Simulation summary

formula; symmetry; system; functional; remark; result
near-interface C adatom dangling bond over second-layer C, 3 × Si back bonds, SiO2 on polar 4H-SiC; -; 0.5 Å into the amorphous SiO2 from interface 1, the Si face, (0001), of 4H-SiC against SiO2, total charge 0, reaction: among the atoms of C• + H2O, a step that breaks Si-C and O-H and forms C-H; r2SCAN meta-GGA; "one path at one site in one model; the start is hardly a minimum; not checked against measurements"; energy of reaction (final minus initial state) -3.30 eV
wurtzite GaN; P63mc; Li on Ga's site next to interstitial H, charge +1, spin 1, about Cs symmetry, nucleus: Ga with 4 N at 1.93 to 1.95 Å, 1.95 Å from the atom with the most spin, mean of 2 alike, the lower in isotropic coupling's size of 2 such; HSE06 hybrid DFT; the isotropic part lacks core polarization; "isotropic hyperfine parameter a(⁶⁹Ga) -50.8 MHz; anisotropic part (A∥ − a_iso)/2 of the ⁶⁹Ga hyperfine interaction 0.71 MHz"
the reaction Ru(CH2CHCHCH2)(PhEt)* + O* → Ru(CH2CHCHCH)(PhEt)* + OH* on Ru(0001); -; PhEt: ethylbenzene; harmonic transition-state theory on optB88-vdW//rev-vdW-DF2; "the same calculation in rev-vdW-DF2 missed its lab check on barriers; a bond is so stretched that an adsorbate may be little more than its pieces; the barrier may be far too high, as the path may not begin at the reactant's lowest pose"; "log10 of the site-normalized forward rate constant in s⁻¹ at unit coverages, 200 °C -5.4; log10 of the site-normalized forward rate constant in s⁻¹ at unit coverages, 300 °C -2.4; log10 of the site-normalized forward rate constant in s⁻¹ at unit coverages, 400 °C -0.3"
α-cristobalite SiO2(101) with a single-silanol density of 4.9 nm⁻²; -; band of the symmetric C-H stretch of CH3 bonded to O (2 modes per cell) at the reacting site after the step O-Hf(OMe)3* + H2S → O-Hf(OMe)2(SH)* + MeOH (earlier: Hf(OMe)4 monomer binds at O-H and loses OMe as MeOH), slab model with a cell area of 1.6 nm²; DFT (PBEsol); "not checked against measurements; the product may have lower forms; rough, from few k-points"; per-cell infrared absorption intensity summed over x and y in the surface plane 110 km/mol
gaseous TaCl5(NH3); -; name: amminepentachlorotantalum; G0W0@ωB97X-D3(BJ)//ωB97X-D3(BJ); not checked against measurements; "binding energy of occupied level 13, counted from the highest, with levels of like energy grouped 25.3 eV; binding energy of occupied level 14, counted from the highest, with levels of like energy grouped 29.9 eV"
monoclinic zirconia; P2_1/c; Mg-Ge pair (Mg_Zr–Ge_Zr), charge -1, spin 1/2, about C1 symmetry, nucleus: Ge with 6 O at 1.85 to 2.04 Å, part of the defect, 1.85 Å from the atom with the most spin; HSE06 hybrid DFT; this charge is never the stable one; "CQ(⁷³Ge) 9.28 MHz; asymmetry parameter η 0.06; spin-up minus spin-down electron count in the atom's Voronoi cell -0.006 electrons; local s-channel spin population (PAW-sphere projection) -0.003 electrons; integrated p spin density inside the atomic PAW sphere -0.006 electrons"
CH2NH2 adsorbed on Al-terminated Ni2Al3(10-11); -; -; rev-vdW-DF2; this method missed its lab check; formation energy relative to CH4(g), NH3(g) and H2(g) -0.31 eV
bixbyite-structured Y2O3 (111) surface without adsorbates; -; "etch step *YCl + HCl(g) → *YCl-Cl + H (on 1 O) (HCl splitting its H-Cl bond; once the site has reacted with 1 HCl), lateral cell size: 1.94 nm²"; r2SCAN+rVV10; -; "ZPE correction to E_ads (before reaction) 0.04 eV; zero-point term in the energy of reaction, referenced to the separated reactants 0.14 eV"
amorphous oxide with a metal composition of In:Ga:Zn = 1:3:6; -; "Zn atom (neighbours O at 1.83, 1.88 and 1.89 Å; nearest metal Zn at 2.99 Å; 2.62 Å from the defect) at an O vacancy (charge +2; the missing O was bonded to 4 Zn; nearest metals Zn at 2.1 Å, Zn at 2.6 Å, Zn at 2.8 Å, Zn at 2.9 Å and Ga at 3.5 Å)"; HSE06 ΔSCF on r2SCAN geometries; "not checked against measurements; a learned potential made the glass; without the cell's charged background, about 0.2 eV higher per unit of positive charge"; Zn 2p core-level binding energy shift relative to the Zn average in the defect-free film 0.81 eV
borophosphosilicate glass with a 3:2:14 molar ratio of boron to phosphorus to silicon (model composition Si28B6P4O75); -; reaction P=O + H2 → P(H)-OH of one molecule with one P=O bond, at one 1.46 Å bond picked as typical, with the attacked P bonded to 4 O, and the double bond's O to 1 P; r2SCAN+rVV10; "not checked against measurements; the glass is a bond-switching model"; initial-state energy (molecule next to the bond) referenced to the free gas and the bare glass -0.10 eV
gaseous Mo(allyl)(CO); -; name: (allyl)(carbonyl)molybdenum; binary-encounter-Bethe (BEB) theory on G0W0 levels//ωB97X-D3(BJ); "not checked against measurements; a ground state's spin is unsure"; "electron collisional ionisation rate coefficient in a Maxwellian plasma with kT_e = 2 eV 1.9e-15 m³/s; electron collisional ionisation rate coefficient in a Maxwellian plasma with kT_e = 3 eV 9.6e-15 m³/s; electron collisional ionisation rate coefficient in a Maxwellian plasma with kT_e = 5 eV 4.2e-14 m³/s; electron collisional ionisation rate coefficient in a Maxwellian plasma with kT_e = 10 eV 1.7e-13 m³/s"
beta-Ga2O3; C2/m; Zn on Ga's site next to Zr on Ga's site, charge 0, on the Ga site with 6 O at 1.94 to 2.07 Å; r2SCAN meta-GGA; such values missed their lab check; "initial-state chemical shift of the oxygen 1s binding energy for one atom 3.3 Å from the centre of the defect, referenced to the perfect lattice -0.48 eV; initial-state O 1s ΔBE referenced to the defect-free host (1 atom, distance to defect center 3.4 Å, algebraic minimum over 2 nonequivalent sites at that distance) -0.36 eV; O 1s BE shift vs. defect-free bulk in the initial-state approximation (single atom 3.4 Å from the defect centre, higher-valued of 2 environments at this distance) 0.26 eV; initial-state chemical shift of the oxygen 1s binding energy for one atom 3.5 Å from the centre of the defect, referenced to the perfect lattice 0.02 eV; initial-state chemical shift of the oxygen 1s binding energy for one atom 3.7 Å from the centre of the defect, referenced to the perfect lattice 0.22 eV"